With PBE0-D3(BJ)/SMD//B3LYP-D4, we obtain for the aqueous cleavage of the Si-Si bond of Si(OSiH3)(SiH3)(OH)-SiH3 (a cluster model of silicon with oxygen) by F⁻ (associative pathway, 3 additional explicit waters, etchant concentration 1 mol/L) (remark: this method missed its lab check; no saddle was found, so a constrained structure stands in for it; in ωB97M-V/SMD it lies below a neighboring minimum, so is no barrier from that side) a ΔG_TS1 relative to the sum of the isolated reactants (Si–F bond making, T = 25 °C) of 30.3 kJ mol⁻¹.

With LAK on r²SCAN geometries, we obtain for a Zn atom (with a share of the trapped electrons; neighbours O at 2.05, 2.08 and 2.13 Å; nearest metal Ga at 2.60 Å; 1.84 Å from the defect) at an O vacancy (charge 0; the missing O was bonded to 2 Ga and 1 Zn; nearest metals Ga at 1.3 Å, Zn at 1.8 Å, Ga at 2.4 Å, Ga at 2.9 Å and Zn at 3.5 Å) in amorphous ternary oxide containing gallium and zinc in a mole ratio of 5 to 1 (remark: such values missed their lab check; a learned potential made the glass) a ⁶⁷Zn NQCC (C_Q) of 18.2 MHz and an EFG tensor asymmetry of 0.46.

With RPBE//rev-vdW-DF2, we obtain for the SiFI3* → SiFI2* + I* elementary reaction on Si-terminated ZrSi2 ((021) facet, axes c < a < b) (remark: not checked against measurements) a reaction energy with each species adsorbed separately of -1.29 eV.

With DFT (r2SCAN), we obtain for In substituting for Sn adjacent to N substituting for O (InSn–NO) in tetragonal rutile SnO2 (charge +3, C1 symmetry, atom: the defect's N, with 2 O and 1 In as neighbours) an on-site force constant along the stiffest axis (all other atoms fixed) of 37.0 eV/Å², a second-largest eigenvalue of the single-atom Hessian (all other atoms frozen) of 24.9 eV/Å² and an on-site force constant along the softest direction (all other atoms fixed) of 6.55 eV/Å².

With ωB97M-V/SMD//B3LYP-D4, we obtain for the first intermediate in the aqueous cleavage of the Si-Si bond of SiH(SiH3)2-SiH3 (a cluster model of silicon) by HF2⁻ (6 further explicit waters, etchant at 1 mol/L, associative path; at this point: adduct) a Wiberg bond order between the central Si and the leaving Si of 0.78, an IAO atomic charge at the Si centre of 0.37 e, a q_IAO(leaving Si) of 0.16 e and a Wiberg bond index of the newly formed Si–F bond of 0.28.

With HSE06 ΔSCF on r²SCAN+rVV10 geometries, we obtain for a C atom (bonded to H, O and 2 C) of intact adsorbed iPrOH on aminated (001) surface of monoclinic HfO2 with 3.8 bridging NH2 and 3.8 bridging OH groups per nm² (adsorbed at an areal density of 0.95/nm²) (remark: not checked against measurements; the surface is metastable, as it has a lower form) a C 1s binding energy shift with respect to C bonded to H, O and 2 C in the free isopropanol molecule of -0.47 eV.

Calculations on a Σ5 (001) coincidence-site-lattice twist boundary decorated with scandium in body-centred cubic molybdenum (segregant areal density 1.01 nm^-2) with DFT (r2SCAN) (remark: this method missed its lab check) yield an E_seg at the most stable site (reference: most stable site in bulk Mo, negative = bound) of -0.45 eV.

Calculations on hexagonal SiC (4H, P6₃mc) with 3.0×10²¹ Cd atoms/cm³ occupying 6.25% of the C positions (uncharged dopants in a regular array, each on a hexagonal site next to 4 silicon atoms, r2SCAN lattice as before doping, 3m symmetry at the dopant, SOC ignored) with LAK on r²SCAN geometries (remark: not checked against measurements; the structure may be peculiar to so small a cell; another form is close in energy, and other methods may prefer it) yield a theoretical first moment of the lowest in-gap impurity band above the VBM of 0.84 eV, a theoretical minimum energy of the lowest impurity band in the band gap, measured from the valence band maximum of 0.35 eV, a theoretical EIB,top − E_VBM for the lowest in-gap impurity band of 1.13 eV, an occupancy of the lowest-energy impurity band lying in the gap of 100 %, a Cd site-projected fraction of the lowest impurity band in the gap of 21 % and a Cd neighbor projection of the lowest in-gap impurity band of 30 %.

With PBEsol on r²SCAN+rVV10 geometries, we obtain for a substrate-free Hf0.5Zr0.5O2 film 6 cation layers thick, cut parallel to the (-111) plane of the monoclinic P21/c crystal (Hf and Zr in alternate planes, bare, 2 Dy on Hf sites and 1 O vacancy per 44 Å² cell, dopants in the outermost cation layer) (remark: not checked against measurements) a Dy incorporation energy per Dy (bixbyite Dy2O3 in, monoclinic HfO2 out) of -0.328 eV per Dy and a Δ(E_vac,near − E_vac,far) on doping (faces near to and far from the dopants) of -1.04 eV.

Calculations on CH2CHCH_ad on the RhAl(110) facet terminated by both Al and Rh in the presence of 11.9 preadsorbed aluminum atoms per nm² (simulation cell of 1.01 nm² in the surface plane) with rev-vdW-DF2 yield a net charge of the adsorbed species by Bader analysis of -1.68 e, an adsorption-induced work function change of -0.43 eV and an upper end of the adsorbate's harmonic vibrational spectrum of 2995 cm-1.

Calculations on a free-standing [110] nanowire (d = 1.54 nm) of Ta in Im-3m (48-atom repeat unit) with PBEsol on rescaled r²SCAN geometries (remark: not checked against measurements) yield an energy per atom relative to the bulk crystal at 0 K of 0.849 eV per atom and a (E − E_bulk)/A at 0 K (A the nominal surface area) of 2.93 J/m^2.

Calculations on an O atom (neighbours In at 2.04 Å (which has 5 O), In at 2.12 Å (5 O), In at 2.27 Å (6 O); 3.03 Å from the defect) at an O vacancy (charge +2; the missing O was bonded to 4 In; nearest metals In at 2.6 Å, In at 2.7 Å, In at 2.7 Å, In at 2.8 Å and Zn at 3.4 Å) in amorphous ternary oxide containing indium and zinc in a mole ratio of 1 to 1 with LAK on r²SCAN geometries (remark: such values missed their lab check; a learned potential made the glass; includes a lasting rearrangement of the glass) yield a ¹⁷O QCC (C_Q) of 3.07 MHz and an EFG tensor asymmetry of 0.66.

Calculations on Ag substituting for Zn adjacent to Li at an interstitial site (Ag_Zn–Li_i) in ZnO (charge +1, spin 1/2, about Cs symmetry, nucleus: O with 4 Zn at 1.94 to 1.98 Å, 4.55 Å from the atom with the most spin) with PBEsol on HSE06 geometries yield a ¹⁷O Fermi contact term of -1.31 MHz, an anisotropic ¹⁷O hyperfine coupling constant b (A∥ = a + 2b) of -2.91 MHz, an e²qQ/h for ¹⁷O of 0.26 MHz and a local spin population from Voronoi analysis of 0.017 electrons.

Calculations on AlMe2(OiPr) adsorbed on α-cristobalite SiO2(101) with 4.9 F per nm² (associative (non-dissociative) adsorption at 0.61 nm⁻²) with r²SCAN+rVV10 yield a net charge of the adsorbed species by Bader partitioning of 0.09 e and a ΔE_vac on adsorption of -0.84 eV.

With HISS, we obtain for a regular Si-N bond near the nitridated SiO2/4H-SiC interface on either polar face of 4H-SiC (0.3 Å into the amorphous SiO2 from interface 1, the Si face, (0001), of 4H-SiC against nitrided SiO2, total charge 0, reaction: Si-N + HF → Si-F + H-N) (remark: one path at one site in one model; an end point may not be fully relaxed; the path dips below its start; not checked against measurements) a relative energy of the initial state (zero: separated neutral site and HF gas molecule) of 0.54 eV.

With r²SCAN+rVV10, we obtain for KNbO3 in its perovskite form (R3m, cell relaxed at zero pressure) (remark: not checked against measurements) a shortest pseudocubic lattice constant of 4.006 Å, a middle pseudocubic lattice constant of 4.007 Å, a longest pseudocubic lattice constant of 4.007 Å, a V per formula unit of 64.34 Å3 and a maximum ionic displacement relative to the ideal sites of 0.18 Å.